First-principles data

fluorite CaF2, sulfur at the fluorine position (S_F) by r2SCAN → Bader charge of the S atom (defect charge +5) 2.33 e, Bader charge of the S atom (defect charge +3) 1.02 e, Bader charge of the S atom (defect charge +2) 0.45 e, Bader charge of the S atom (defect charge +1) -0.15 e, Bader charge of the S atom (defect charge 0) -0.72 e, Bader charge of the S atom (defect charge -1) -1.35 e
clean InP(001) with the (2×4) mixed-dimer reconstruction, neutral S atom on P's site, 2.77 nm² supercell by r2SCAN+rVV10 → Bader charge of the S atom (in the top atomic layer) -0.95 e, Bader charge of the S atom (in the third atomic layer) -1.03 e, Bader charge of the S atom (in the seventh atomic layer) -1.00 e
rutile F2Mg (P42/mnm), sulfur at the fluorine position (S_F) by r2SCAN → Bader charge of the S atom (defect charge +4) 1.83 e, Bader charge of the S atom (defect charge +3) 1.32 e, Bader charge of the S atom (defect charge +2) 0.55 e, Bader charge of the S atom (defect charge +1) -0.18 e, Bader charge of the S atom (defect charge 0) -0.80 e, Bader charge of the S atom (defect charge -1) -1.56 e
AsGeSe (Pnna), sulfur at the selenium position (S_Se) by r2SCAN+rVV10 (remark: this charge state isn't settled) → Bader charge of the S atom (defect charge -2) -0.79 e
H-covered GaN(0001)-2×2 with N adatoms, neutral S atom on N's site, 1.05 nm² cell by r2SCAN+rVV10 (remark: the polar slab has an unscreened field) → Bader charge of the S atom (in the fourth atomic layer) -1.06 e, Bader charge of the S atom (in the sixth atomic layer) -1.06 e
α-GeTe (R3m), sulfur at the tellurium position (S_Te) by r2SCAN+rVV10 → Bader charge of the S atom (defect charge 0) -0.84 e
h-BN, sulfur at the nitrogen position (S_N) by r2SCAN+rVV10 → Bader charge of the S atom (defect charge +1) -1.38 e, Bader charge of the S atom (defect charge 0) -1.49 e, Bader charge of the S atom (defect charge -1) -1.53 e